r2SCAN+rVV10 run on AlN (wurtzite), Sc content 33.3% of cation sites, (0001) film at +3% biaxial strain, one quasi-random Al32Sc16N48 cell finished: mean Bader charge of Al = 2.49 e, mean Bader charge of Sc = 1.90 e, mean Bader charge of N = -2.29 e
detailed balance with unit sticking on optB88-vdW//rev-vdW-DF2 run on CH3NHCHCH2(ads) on Co(0001) (remark: the same calculation in rev-vdW-DF2 missed its lab check on binding energies) finished: log10 of the desorption rate constant in s⁻¹ (200 °C) = 3.7, log10 of the desorption rate constant in s⁻¹ (300 °C) = 6.2, log10 of the desorption rate constant in s⁻¹ (400 °C) = 8.0
transition-state theory on rev-vdW-DF2//r2SCAN+rVV10 run on clean ruthenium (0001) surface, reaction Hf(NEtMe)4 → C12H31HfN4* + H* (by C-H scission; Hf(NEtMe)4 = tetrakis(ethylmethylamido)hafnium) at a full inhibitor layer of trimethoxy(propyl)silane (bound by Si(nPr)(OMe)3 → SiC6H15O3* + ½ H2; 1.9 per nm²), less one molecule per cell,, 1.57 nm² cell, gas at 10 Pa (remark: not checked against measurements; assumes that the H is carried off; with estimated vibrations) finished: log10 of the net rate per site in s⁻¹, ignoring competing reactions (150 °C) = 1.6, log10 of the net rate per site in s⁻¹, ignoring competing reactions (250 °C) = 0.3, log10 of the net rate per site in s⁻¹, ignoring competing reactions (350 °C) = -0.8
HISS run on V_O near the HfO2/Si(001) interface, 2.7 Å into the amorphous HfO2 from interface 1, the upper (001) face of Si against HfO2, at a site bonded to 3 Hf, Fermi level at the VBM of Si, against O2 molecules (remark: one site in one model; not checked against measurements) finished: formation energy (charge +1) = 5.17 eV, formation energy (charge 0) = 6.72 eV